Formula  Symmetry  System  Method  Remark  Result
Ta$_3$W  R$\bar{3}$m  neutral Va$_\text{Ta}$, 32-atom cell, W-rich  PET-OMat-S (machine-learned potential)  -  defect formation enthalpy ΔH$_f$ 3.10 eV
CaGe$_2$  P$\bar{3}$m1  neutral Va$_\text{Ge}$ (site 3 of 4), 36-atom cell, Ge-rich  vdW-DF3-opt1  doubtful: it includes the strain energy of another functional's geometry  defect formation enthalpy ΔH$_f$ 2.20 eV
CrAl$_4$  -  (101)-oriented film, about 12 Å thick ({215} on the underlying tetragonal axes), with Au for the outermost Al  hybrid DFT (HSE06)  -  calculated band gap 0.00 eV
HgZnS2  Pmc21  (010) surface, 20.7 Å film  r²SCAN+D3(BJ)-ATM  -  EA 4.66 eV